{"compound": "ZrWS₃Se", "space_group": "P3m1, trigonal", "method": "rev-vdW-DF2", "volume per atom [Å3/atom]": 20.4}